DFT results

| Compound | Symmetry | System | Theory | μ(Co) [Bohr magnetons] |
|---|---|---|---|---|
| Cu | Fm3̄m, cubic | solute Co on the (111) surface, unreconstructed, with the A step (close-packed, with a square microfacet), on the vicinal (557) surface with terraces 12.4 Å wide, one Co per 7.6 Å of step, with Co attached to the step as an adatom | PBEsol | 1.8 |
| Rh | Fm3̄m, cubic | solute Co on the (111) surface, unreconstructed, with the B step (close-packed, with a triangular microfacet), on the vicinal (332) surface with terraces 12.3 Å wide, one Co per 8.0 Å of step, with Co in place of a top-layer Rh atom at the step's foot | LDA on rescaled PBEsol geometries | 1.3 |